Task: estimate the LDA result for Pt$_{2}$Al (P6$_{3}$/mmc).
Answer: DOS within ~0.2 eV of E$_{F}$ 0.337 states/eV per atom

Q: What does WC give for antiperovskite Sc$_{3}$AlC (remark: doubtful)?
A: The DOS within ~0.2 eV of E$_{F}$ is 0.216 states/eV per atom.

Q: What does PBE give for SnZn3Te4 (P4/mmm)?
A: The DOS within ~0.2 eV of E$_{F}$ is 0.323 states/eV per atom.

Task: estimate the PBEsol result for ThSb$_{2}$ (P4/nmm) (-0.75% isotropic strain within the (110) plane).
Answer: DOS within ~0.2 eV of E$_{F}$ 0.383 states/eV per atom, E(ε) − E(0) 1.818 meV/atom and direction-averaged in-plane stress σ$_{ip}$ (positive for tension) -1.304 GPa

Task: estimate the r2SCAN result for Ca$_{2}$NbSnO$_{6}$ (I4/m) (under an applied pressure of 2.5 GPa).
Answer: DOS within ~0.2 eV of E$_{F}$ 0.687 states/eV per atom

Task: estimate the AM05 result for Fe$_{3}$Co$_{2}$Mn (P-3m1).
Answer: DOS within ~0.2 eV of E$_{F}$ 1.029 states/eV per atom, spin polarization near the Fermi level 31.12 % and maximum site-projected spin moment 2.552 Bohr magnetons

Q: What does WC give for a free-standing 2D crystal of LiGaSSe?
A: The DOS within ~0.2 eV of E$_{F}$ is 1.323 states/eV per atom.

Q: What does PBEsol give for AuCo2BiO4 (C2/m)?
A: The DOS within ~0.2 eV of E$_{F}$ is 0.332 states/eV per atom.

Q: What does PBEsol give for MgSnO2 (P4/mmm) (on the lattice of MgCoO2)?
A: The DOS within ~0.2 eV of E$_{F}$ is 0.066 states/eV per atom.

Q: What does PBE give for CuVOTe (P4/nmm) (+0.5% isotropic strain within the (001) plane)?
A: The DOS within ~0.2 eV of E$_{F}$ is 0.483 states/eV per atom, the spin polarization near the Fermi level is 75.95 % and the maximum site-projected spin moment is 1.948 Bohr magnetons.

As measured, BiFeO3 (R3c) has an ordered moment of 3.75 μB (R3c, for Fe).
Task: estimate the r2SCAN result for BiFeO$_{3}$ (R3c) (remark: not the ground state).
Answer: DOS within ~0.2 eV of E$_{F}$ 0.300 states/eV per atom, spin polarization near the Fermi level -28.40 % and maximum site-projected spin moment 3.733 Bohr magnetons

Task: estimate the PBEsol result for ordered Si$_{0.5}$Ge$_{0.25}$Sn$_{0.25}$ (P3m1) (under uniaxial strain of -1.5% in the [1-100] direction).
Answer: DOS within ~0.2 eV of E$_{F}$ 0.130 states/eV per atom, E(ε) − E(0) 1.327 meV/atom and uniaxial tensile stress (negative in compression) -1.163 GPa

Q: What does PBE+D3 give for AgIn (R-3m) (remark: doubtful)?
A: The DOS within ~0.2 eV of E$_{F}$ is 0.348 states/eV per atom.

Task: estimate the PBE result for CoCu (P-6m2).
Answer: DOS within ~0.2 eV of E$_{F}$ 0.971 states/eV per atom, average Fermi velocity 3.280 10⁵ m/s, spin polarization near the Fermi level -65.35 % and maximum site-projected spin moment 1.691 Bohr magnetons

Q: What does LDA give for Cu$_{6}$CSe (P-6m2)?
A: The DOS within ~0.2 eV of E$_{F}$ is 0.209 states/eV per atom.

Task: estimate the AM05 result for ordered Ta$_{0.25}$Nb$_{0.75}$N (Pmm2) (-0.5% isotropic strain within the (001) plane).
Answer: DOS within ~0.2 eV of E$_{F}$ 0.194 states/eV per atom

Q: What does rSCAN give for Ta2W2C3N (Fmm2) (-1.5% biaxial strain in the (001) plane)?
A: The DOS within ~0.2 eV of E$_{F}$ is 0.358 states/eV per atom.

Q: What does r2SCAN give for NiW2 (Fm-3m)?
A: The DOS within ~0.2 eV of E$_{F}$ is 1.169 states/eV per atom.

Task: estimate the r2SCAN result for cubic ZrN (+2.4% isotropic strain within the (001) plane).
Answer: DOS within ~0.2 eV of E$_{F}$ 0.337 states/eV per atom, average Fermi velocity 9.963 10⁵ m/s, E(ε) − E(0) 24.94 meV/atom and direction-averaged in-plane stress σ$_{ip}$ (positive for tension) 12.80 GPa

Q: What does optB88-vdW give for ThCu$_{2}$Pb$_{2}$ (P4/nmm) (constrained to the ThCu$_{2}$Sn$_{2}$ lattice)?
A: The DOS within ~0.2 eV of E$_{F}$ is 0.284 states/eV per atom.

Task: estimate the r2SCAN result for LiIrGa2 (Fm-3m) (+3% biaxial strain in the (001) plane, other dimensions held).
Answer: DOS within ~0.2 eV of E$_{F}$ 0.393 states/eV per atom, average Fermi velocity 8.172 10⁵ m/s, E(ε) − E(0) 20.02 meV/atom and direction-averaged in-plane stress σ$_{ip}$ (positive for tension) 7.466 GPa

Q: What does PBE give for SrSm (R-3m) (constrained to the CaSm lattice)?
A: The DOS within ~0.2 eV of E$_{F}$ is 4.131 states/eV per atom, the average Fermi velocity is 0.994 10⁵ m/s, the spin polarization near the Fermi level is 76.70 % and the maximum site-projected spin moment is 5.682 Bohr magnetons.

Task: estimate the LDA result for AuInNCl (R3m) (remark: doubtful).
Answer: DOS within ~0.2 eV of E$_{F}$ 0.131 states/eV per atom

Task: estimate the PBEsol result for SrCu$_{2}$As$_{2}$ (P-3m1) (+1.2% isotropic strain within the (0001) plane).
Answer: DOS within ~0.2 eV of E$_{F}$ 0.713 states/eV per atom, E(ε) − E(0) 1.450 meV/atom and direction-averaged in-plane stress σ$_{ip}$ (positive for tension) 0.862 GPa